First-principles data

formula & space group & method & calculated minimum direct band gap [eV] & calculated SOC-corrected band gap [eV] \\
\hline
Cu$_2$CdSnSe$_2$S$_2$ & Fmm2, orthorhombic & HSE06 & 0.86 & 0.82 \\